Computed values

Task: estimate the LAK on r2SCAN geometries result for a Zn atom (bonded to 4 O at 1.99 to 2.10 Å) in amorphous multicomponent oxide with In, Ga and Zn cations in a mole ratio of 2:1:3 (defect-free, melt-quenched sample 6) (remark: such values missed their lab check; a learned potential made the glass).
Answer: quadrupole coupling C_Q of ⁶⁷Zn -21.8 MHz

Q: What does r2SCAN with semicore states give for a Zn atom (bonded to 5 O at 1.98 to 2.16 Å) in amorphous Ga-Zn oxide (Ga:Zn = 1:5) (defect-free, quenched sample 5) (remark: such values missed their lab check; a learned potential made the glass)?
A: The quadrupole coupling C_Q of ⁶⁷Zn is 28.5 MHz.

Q: What does DFT (r2SCAN) give for a Zn atom (bonded to 4 O; 3.24 Å from the defect) at an O vacancy holding one H (charge +1; as H on metal; the missing O was bonded to 2 In and 2 Zn; nearest metals Zn at 1.9 Å, In at 2.2 Å, In at 2.4 Å, Zn at 2.7 Å and Zn at 3.6 Å) in amorphous In-Zn oxide (In:Zn = 1:5) (remark: such values missed their lab check; a learned potential made the glass)?
A: The quadrupole coupling C_Q of ⁶⁷Zn is -18.4 MHz and the field-gradient asymmetry η is 0.36.

Task: estimate the DFT (r2SCAN) result for a Zn atom (bonded to 3 O and 1 H; to 4 O without the defect; 1.65 Å from the defect) at an O vacancy with one H 2.9 Å away (charge -1; as H on metal; the missing O was bonded to 1 Ga and 2 Zn; the metals nearest to the vacant site are Ga at 1.5 Å, Zn at 1.7 Å, Zn at 1.8 Å, Zn at 2.7 Å and Ga at 3.3 Å) in amorphous multicomponent oxide with In, Ga and Zn cations in a mole ratio of 1:3:6 (remark: such values missed their lab check; a learned potential made the glass; metals trap two of the electrons, and in HSE06 such forms are almost never as stable as charge +1).
Answer: quadrupole coupling C_Q of ⁶⁷Zn 18.4 MHz and field-gradient asymmetry η 0.62

Q: What does DFT (r2SCAN) give for a Zn atom (bonded to 3 O; 3.92 Å from the defect) at an O vacancy (charge 0; the missing O was bonded to 2 In and 2 Zn; nearest metals Zn at 1.5 Å, Zn at 1.6 Å, In at 2.3 Å, In at 2.6 Å and Zn at 2.9 Å) in amorphous In-Zn mixed oxide with a molar In-to-Zn ratio of 1:2 (remark: such values missed their lab check; a learned potential made the glass)?
A: The quadrupole coupling C_Q of ⁶⁷Zn is 51.7 MHz and the field-gradient asymmetry η is 0.17.

Q: What does HSE06 on r2SCAN geometries give for a Zn atom (bonded to 5 O; to 4 O without the defect; 2.44 Å from the defect) at interstitial H (charge -1; as a hydroxyl; nearest metals Zn at 2.2 Å, Zn at 2.4 Å, Zn at 2.5 Å, Zn at 2.6 Å and Zn at 2.7 Å) in amorphous Ga-Zn oxide (Ga:Zn = 1:2) (remark: such values missed their lab check; a learned potential made the glass; metals trap two of the electrons, and in HSE06 such forms are almost never as stable as charge +1; includes a lasting rearrangement of the glass)?
A: The quadrupole coupling C_Q of ⁶⁷Zn is 11.1 MHz.

Task: estimate the DFT (r2SCAN) result for a Zn atom (bonded to 4 O; 3.78 Å from the defect) at an O vacancy with one H 3.4 Å away (charge -1; as H on metal; the missing O was bonded to 4 Zn; the metals nearest to the vacant site are In at 1.8 Å, Zn at 1.9 Å, Zn at 1.9 Å, Zn at 2.7 Å and Zn at 3.1 Å) in amorphous In-Zn mixed oxide with a molar In-to-Zn ratio of 1:3 (remark: such values missed their lab check; a learned potential made the glass; it may ionize in a larger cell; metals trap two of the electrons, and in HSE06 such forms are almost never as stable as charge +1; the sign means little, as η is near 1).
Answer: quadrupole coupling C_Q of ⁶⁷Zn 12.5 MHz and field-gradient asymmetry η 0.93

Task: estimate the DFT (r2SCAN) result for a Zn atom (bonded to 4 O; 3.69 Å from the defect) at an O vacancy (charge 0; the missing O was bonded to 2 Ga and 1 Zn; nearest metals Ga at 1.2 Å, Ga at 1.7 Å, Zn at 2.7 Å, Ga at 3.1 Å and Zn at 3.3 Å) in amorphous Ga-Zn mixed oxide with a molar Ga-to-Zn ratio of 1:1 (remark: such values missed their lab check; a learned potential made the glass).
Answer: quadrupole coupling C_Q of ⁶⁷Zn 26.5 MHz and field-gradient asymmetry η 0.47

Q: What does r2SCAN with semicore states give for a Zn atom (bonded to 4 O at 1.97 to 2.04 Å) in amorphous In-Zn oxide (In:Zn = 2:1) (defect-free, quenched sample 7) (remark: such values missed their lab check; a learned potential made the glass)?
A: The quadrupole coupling C_Q of ⁶⁷Zn is 14.7 MHz.

Task: estimate the LAK on r2SCAN geometries result for a Zn atom (bonded to 4 O at 1.91 to 2.09 Å) in amorphous In-Zn oxide (In:Zn = 5:1) (defect-free, quenched sample 3) (remark: such values missed their lab check; a learned potential made the glass).
Answer: quadrupole coupling C_Q of ⁶⁷Zn -25.7 MHz

Task: estimate the LAK on r2SCAN geometries result for a Zn atom (bonded to 4 O at 1.88 to 2.10 Å) in amorphous In-Zn mixed oxide with a molar In-to-Zn ratio of 1:1 (defect-free, melt-quenched sample 7) (remark: such values missed their lab check; a learned potential made the glass).
Answer: quadrupole coupling C_Q of ⁶⁷Zn -22.2 MHz

Q: What does LAK on r2SCAN geometries give for a Zn atom (bonded to 5 O; 2.92 Å from the defect) at an O vacancy holding one H (charge +1; as H on metal; the missing O was bonded to 1 In, 1 Ga and 2 Zn; nearest metals Ga at 1.8 Å, Zn at 2.2 Å, In at 2.5 Å, Zn at 2.9 Å and Ga at 3.2 Å) in amorphous multicomponent oxide with In, Ga and Zn cations in a mole ratio of 1:1:2 (remark: such values missed their lab check; a learned potential made the glass)?
A: The quadrupole coupling C_Q of ⁶⁷Zn is 16.4 MHz.